Simulation summary

formula, space group, method, DOS at EF [per eV per atom]
WFe4Ir, F-43m, DFT (r2SCAN), 0.64
Ca₂Au₆Al₃, "R3̄c, rhombohedral", DFT (r2SCAN), 0.36